First-principles data

At the DFT (PBEsol) level, Zr2Nb3C2N3 (Cm) (+1.5% uniaxial strain along [100]) shows a longest distance from C to its first shell of neighbours of 2.279 Å and a mean transverse strain of -0.417 %.

According to r2SCAN meta-GGA, C2GeSi2Sn (Imm2) (P = 9 GPa) has a longest distance from C to its first shell of neighbours of 1.979 Å and a change in volume of -5.956 %.

According to r2SCAN meta-GGA, C3N3Nb2Ti4 (Pm) ((001)-plane biaxial strain: +1.6%) has a longest distance from C to its first shell of neighbours of 2.204 Å and a strain normal to the (001) plane of -1.067 %.

According to r2SCAN meta-GGA, CN5V7W (Amm2) has a longest distance from C to its first shell of neighbours of 2.063 Å.

According to DFT-LDA, CMo2 (Pbcn) (P = 5 GPa) has a longest distance from C to its first shell of neighbours of 2.090 Å and a change in volume of -1.463 %.

At the DFT (PBEsol) level, BC5Hf3Ta3 (Cm) ((001)-plane biaxial strain: +1.6%) shows a longest distance from C to its first shell of neighbours of 2.339 Å and a strain normal to the (001) plane of -0.946 %.

At the r2SCAN meta-GGA level, C2MoNb (Pmm2) ((001)-plane biaxial strain: +1%) shows a longest distance from C to its first shell of neighbours of 2.276 Å and a strain normal to the (001) plane of -0.670 %.

At the DFT (PBE) level, HfZrNb3CN4 (Imm2) shows a longest distance from C to its first shell of neighbours of 2.270 Å.